formula & symmetry & system & theory & remark & result \\
\hline
Bi2RuFeO6 & R3 & +2.4% biaxial strain in the (0001) plane & HSE & not the ground state; doubtful: the run may have ended in a false, metastable or unconverged electronic or spin state & largest spin moment on one atom 1.292 μB \\
cubic titanium carbide & - & -2% [001] uniaxial strain & MEAM (force field) & without LO-TO splitting & highest zone-center phonon 731 cm-1 \\
orthorhombic LiZrNbAg & Pmm2, orthorhombic & (100) in-plane biaxial strain of +2%, no out-of-plane cell relaxation & GGA-PBE & - & density of states within about 0.2 eV of the Fermi level 1.017 states/eV per atom; mean in-plane stress, positive in tension 3.232 GPa \\
Ca3MnAg5 & R-3 & - & GGA-PBE & - & magnetic moment 0.00 μB/atom \\